Computed values

compound & space group & system & theory & remark & result & lab value \\
\hline
Y2CBr2 & R-3m & - & HSE06+D3 & - & theoretical bandgap 1.63 eV & - \\
ZnCu$_{6}$Pd & P4/mmm & - & PBEsol & - & electron-phonon resistivity at 300 K 3.9 micro-ohm cm & - \\
Cu$_{2}$PbSrO$_{2}$S$_{2}$ & P3m1 & - & optPBE-vdW & - & average DOS within approximately ±0.2 eV of the Fermi level 0.851 states/eV per atom & - \\
ordered In$_{0.25}$Al$_{0.5}$Ga$_{0.25}$As$_{0.5}$Sb$_{0.5}$ & Pm & - & GW (G₀W₀@r2SCAN) & - & theoretical E$_{g}$ (direct) 0.866 eV & - \\
SnBa$_{3}$Te$_{4}$ & Pm-3m & - & LDA & doubtful & hole conductivity effective mass (directional harmonic mean) 0.134 m₀ & - \\
Fr2MoCuI6 & Fm-3m & at 1 GPa & r²SCAN & not the ground state & net magnetic moment μ 0.30 μB per atom & - \\
SrIrZn2 & R3m & -3% biaxial strain in the (0001) plane & HSE12s & - & average DOS within approximately ±0.2 eV of the Fermi level 0.298 states/eV per atom; average Fermi velocity 5.503 10⁵ m/s; strain energy per atom 28.11 meV per atom; average in-plane stress (tensile positive) -6.763 GPa & - \\
SnSe$_{2}$ & Fd-3m & - & rVV10 & doubtful: the gap is so narrow that the bands may be crossed or inverted & theoretical E$_{g}$ (direct) 0.203 eV & SnSe2 (CdI2 type (C6), P-3m1): smallest direct gap = 1.62 eV (direct transition, optical absorption) \\